{"formula": "Cd5Se3Te3Zn", "sg": "P3m1, no. 156", "xc": "PET-MAD-S 1.6 (machine-learned potential)", "average volume per atom [Å³ per atom]": 30.9}
{"formula": "BaCaSeTe", "sg": "P2/m", "case": "Pm order with 67% unlike pairs", "xc": "GGA-PBEsol", "energy relative to the R3m ordering [meV per atom]": 24.56}
{"formula": "As5B2Ga3", "sg": "Imm2, no. 44", "xc": "MS0", "remark": "doubtful", "CBM effective mass [m0]": 0.36}
{"formula": "CuGaSnSe4", "sg": "I-4", "case": "+1% biaxial strain in the (001) plane", "xc": "HSE06", "cell parameter a [Å]": 5.712, "c-axis lattice parameter [Å]": 11.02, "ρ [g/cc]": 5.246, "average nearest-neighbor distance [Å]": 2.453, "smallest first-neighbour distance of copper [Å]": 2.466, "first-shell Cu bond distance (max.) [Å]": 2.466, "experimental value": "unstrained CuGaSnSe4 (tetragonal): density 5.42 g/cm³ (calculated from X-ray cell)"}
{"formula": "PbS", "sg": "Amm2, no. 38", "case": "+1.5% biaxial strain parallel to (001), zero out-of-plane strain", "xc": "PET-OMAD-S (machine-learned potential)", "remark": "doubtful: it relaxed to a cell whose proportions differ from the given one's by over 8%", "strain energy [meV per atom]": 1.511, "mean in-plane normal stress in the tension-positive convention [GPa]": 0.537}
{"formula": "GeS4Se2Sn2", "sg": "C2/m, no. 12", "xc": "rev-vdW-DF2", "formation energy from the elements [eV per atom]": -0.38}
{"formula": "AsCl5", "sg": "C2/m, no. 12", "case": "pressure: 0.5 GPa", "xc": "HSE06+D3", "CBM effective mass [m0]": 0.56}
{"formula": "NiAs-type MgTe", "sg": "P63/mmc", "case": "+4.5% biaxial strain in the (0001) plane", "xc": "HSE06", "computed band gap [eV]": 1.18, "experimental value": "unstrained MgTe (zincblende, F-43m): band gap 3.4 eV (direct, low temperature)"}
{"formula": "Ir3MoZr4", "sg": "I4/mmm, no. 139", "xc": "AM05", "remark": "doubtful: it includes the strain energy of another functional's geometry", "formation energy from the elements [eV per atom]": -0.66}
{"formula": "FePd9Ti2", "sg": "P4/mmm, no. 123", "xc": "HSE12s", "computed band gap [eV]": 0.00}
{"formula": "C2H4S2", "sg": "Pna2_1, no. 33", "case": "+0.75% [010]/[100] shear strain", "xc": "r²SCAN-L", "remark": "doubtful: the cell may not be fully relaxed", "CBM effective mass [m0]": 2.68}
{"formula": "La3TeO3", "sg": "R-3", "xc": "GGA-PBEsol", "average volume per atom [Å³ per atom]": 22.9}
{"formula": "NdHgPO", "sg": "R-3m", "xc": "GGA-PBEsol", "net magnetic moment μ [μB/atom]": 0.75}
{"formula": "CoNiPtSi6", "sg": "P3m1, no. 156", "xc": "MACE-MPA-0 (machine-learned potential)", "bulk elastic modulus [GPa]": 162}
{"formula": "Ba2AlGaSn2H2", "sg": "P3m1", "case": "+0.75% uniaxial strain along [0001]", "xc": "GLLB-SC", "harmonic average of the effective mass of holes over crystal directions [m0]": 0.107}
{"formula": "ScPb2TaO6", "sg": "P4/mmm", "xc": "GGA-PBEsol", "remark": "doubtful", "CBM effective mass [m0]": 0.44}